Nb$_2$TiVO$_8$ (Cmm2) was studied in DFT-PBE (remark: doubtful: it includes the strain energy of another functional's geometry), where its E$_{form}$ equals -2.57 eV atom⁻¹.
Within DFT-PBE, Pb2ZrTiO6 (Pmm2) (remark: doubtful: it includes the strain energy of another functional's geometry) is found to have an E$_{form}$ of -2.37 eV atom⁻¹.